compound & case & functional & remark & result \\
\hline
the gas-phase abstraction RhH(CO)4 + CF3 → Rh(CO)4 + CHF3 & - & ωB97M-V//ωB97X-D3(BJ) & this method missed its lab check on activation energies & activation enthalpy at 298 K (from separated reactants, doublet path) -3.5 kJ/mol \\
substitutional lanthanum on an titanium site in a-TiSi & mean of the per-site values & r2SCAN & not checked against measurements; a learned potential made the glass & substitution energy (against bulk La and bulk Ti) 1.59 eV \\
the gas-phase abstraction Ni(tmeda)Cl2 + NH2 → Ni(CH3N(CH3)CH2CHN(CH3)CH3)Cl2 + NH3 & tmeda: tetramethylethylenediamine & PBE0-D3(BJ)//ωB97X-D3(BJ) & the same calculation in ωB97M-V missed its lab check on transition metals' reaction enthalpies; spin-contaminated & reaction enthalpy at 298 K -86.1 kJ/mol \\
H-terminated Ge(001)-(2×1) & reaction Si2H6(g) + H* → SiH3* + SiH4(g) (exchange with a surface group; the molecule's Si atom gives one of its own H atoms to the leaving group, and takes the surface's) at a surface Sn atom next to Ge, 2.56 nm² supercell & transition-state theory on r²SCAN+rVV10 & not checked against measurements & log10 of the rate of crossing the barrier in s⁻¹ (from the gas at 1 Torr, per free site, 300 °C) -11.1; log10 of the rate of crossing the barrier in s⁻¹ (from the gas at 1 Torr, per free site, 400 °C) -9.1; log10 of the rate of crossing the barrier in s⁻¹ (from the gas at 1 Torr, per free site, 500 °C) -7.5; log10 of the rate constant of crossing the barrier in s⁻¹ (from the adsorbed state, 300 °C) -3.1; log10 of the rate constant of crossing the barrier in s⁻¹ (from the adsorbed state, 400 °C) -0.7; log10 of the rate constant of crossing the barrier in s⁻¹ (from the adsorbed state, 500 °C) 1.1 \\